compound	case	theory	remark	intensity-weighted band center in the harmonic approximation [cm^-1]
α-cristobalite SiO2(101) surface with 4.9 single silanol groups per nm²	band of the O-H stretch of weakly hydrogen-bonded OH bonded to Si (the lower in wavenumber of 2 such; 4 modes per cell) at the reacting site after the step O-MoOCl3* + NH3 → O-MoOCl2(NH2)* + HCl (earlier: MoOCl4 binds at O-H and loses Cl as HCl), slab model with a cell area of 1.6 nm²	rev-vdW-DF2	such values missed their lab check in r2SCAN+rVV10; the product may have lower forms	3551